Crystal, Space group, System, Method, Remark, Result, experiment
A-La2O3, -, -, GW (G₀W₀@PBE), -, calculated lowest direct band-gap energy E_dir 5.797 eV, "La2O3 (C-form, Ia-3): optical gap 5.6 eV (film, onset of strong absorption, UV absorption edge)"
C15 HfNi2, -, -, GGA-PBE, -, density of states N(E) averaged over approximately E_F ± 0.2 eV 0.633 states/eV per atom, -
scandium gallium oxide ScGaO3, #155, at the lattice parameters of ScAlO3, GGA-PBE, doubtful, orientationally averaged effective hole mass (harmonic average) 2.429 m₀, -
Hf3VCN3, #107, (001)-plane biaxial strain: -1%, GGA-PBE, doubtful, (001) out-of-plane strain 0.566 %, -
GeSi2N4, #6, uniaxial strain ∥ [100]: -3%, GGA-PBEsol, -, mean atomic volume 10.9 A^3/atom, -
CrHfCN, #160, -, MS2, not the ground state, calculated band gap E_g 0.00 eV, -
barium ruthenium tantalum oxide Ba2RuTaO6, #225, -, DFT-LDA, doubtful: it includes the strain energy of another functional's geometry, heat of formation -2.92 eV/atom, -
CoAg2, P-3m1, -, TPSS, not the ground state, density of states N(E) averaged over approximately E_F ± 0.2 eV 0.708 states/eV per atom; ⟨v_F⟩ 4.533 10⁵ m/s; spin polarization around the Fermi energy -60.71 %; largest on-site spin moment 1.796 μB, -
ordered Si0.5Sn0.5, #225, "(001)-plane biaxial strain: +1.5%, cell clamped out of plane", GGA-PBE, -, density of states N(E) averaged over approximately E_F ± 0.2 eV 0.555 states/eV per atom; ⟨v_F⟩ 12.47 10⁵ m/s; strain energy E_s 5.841 meV atom⁻¹; mean in-plane stress σ_∥ (positive = tensile) 2.575 GPa, -
iron nickel oxide FeNi2O3, #164, (10-10)-plane biaxial strain: +0.8%, SevenNet-l3i5 (machine-learned potential), not the ground state, mean atomic volume 9.9 A^3/atom, -
molybdenum tin sulfide MoSn2S6, #12, (001)-plane biaxial strain: -1.2%, DFT-LDA, "doubtful: the run may have ended in a false, metastable or unconverged electronic or spin state", net magnetization 0.05 μB per atom, -
Nb2CAs MAX phase, #194, -, TPSS, -, density of states N(E) averaged over approximately E_F ± 0.2 eV 0.350 states/eV per atom, -
titanium tungsten nitride TiWN, #8, (001)-plane biaxial strain: -1.5%, AM05, -, calculated band gap E_g 0.00 eV, -
GeSi2C2Sn, #44, -, GGA-PBEsol, -, heat of formation 0.20 eV/atom, -
MnCu3 intermetallic, #123, -, GGA-PBE, not the ground state, heat of formation 0.10 eV/atom, -
Ba2ZrTiO6, Fm-3m, +1.6% biaxial strain in the (110) plane, SevenNet-l3i5+D3(BJ) (machine-learned potential), -, strain energy E_s 6.830 meV atom⁻¹; mean in-plane stress σ_∥ (positive = tensile) 4.785 GPa, -